First-principles data

Crystal & Space group & expt. & Method & Remark & Formation energy [eV/atom] \\
\hline
cubic intermetallic Y2AuCu & Fm-3m & - & rev-vdW-DF2 & - & -0.59 \\
Cu2InBSe4 & Aem2 & - & PET-OMat-S (machine-learned potential) & - & -0.22 \\
monoclinic intermetallic Fe2Pt3Cu2 & C2/m & - & DFT-HSE06 & - & -0.27 \\
tetragonal intermetallic MoPtCo6 & P4/mmm & - & DFT (LDA) & doubtful: it includes the strain energy of another functional's geometry & -0.02 \\
rhombohedral Pb5SSeTe3 & R3m & - & DFT-PBEsol & - & -0.21 \\
tetragonal sodium oxide Na2O & P4_2/mnm & Na2O (Fm-3m): formation enthalpy = -99.45 kcal/mol (291 K) & DFT-r2SCAN & - & -1.34 \\
tetragonal nickel aluminum telluride Ni6AlTe2 & I4mm & - & revTPSS & doubtful: it includes the strain energy of another functional's geometry & -0.29 \\
orthorhombic chromium germanide Cr5Ge & Cmmm & - & RPA@r2SCAN & - & -0.02 \\